Calculated properties

With RPBE//rev-vdW-DF2, we obtain for *NCCN → *CCN + *N over Ru(10-15) an intrinsic activation energy of the surface step, from the adsorbed reactant of 0.91 eV. With optB88-vdW//rev-vdW-DF2, we obtain for the reaction Mo(CO)2(NO)* → Mo(CO)(NO)* + CO* on Mo(111) (remark: the same calculation in rev-vdW-DF2 missed its lab check; further bonds break past the saddle) an intrinsic activation energy of the surface step, from the adsorbed reactant of 0.05 eV.